First-principles data

compound, symmetry, system, method, result
trigonal LaIrSbO₆, "P312, No. 149", on the lattice of LaTaSbO6, TM, density of states within about 0.2 eV of the Fermi energy 0.496 states/eV per atom; DOS spin polarization near EF -90.69 %; max. atomic spin moment ms 0.639 μ_B
tetragonal rutile vanadium dioxide, -, "+2.4% uniaxial strain along [110], other dimensions held", GGA-PBEsol, "density of states within about 0.2 eV of the Fermi energy 0.525 states/eV per atom; DOS spin polarization near EF 83.92 %; max. atomic spin moment ms 1.047 μ_B; total energy per atom referenced to zero strain 8.238 meV per atom; uniaxial stress (+ tensile, − compressive) 11.43 GPa"
La4SnSe3, I4/mmm, -2.25% uniaxial strain along [110], r²SCAN, "density of states within about 0.2 eV of the Fermi energy 0.426 states/eV per atom; total energy per atom referenced to zero strain 3.641 meV per atom; uniaxial stress (+ tensile, − compressive) -1.646 GPa"
orthorhombic Lu₂ZnGe₂, "Immm, No. 71", on the lattice of Lu2ZnSi2, optPBE-vdW, density of states within about 0.2 eV of the Fermi energy 0.617 states/eV per atom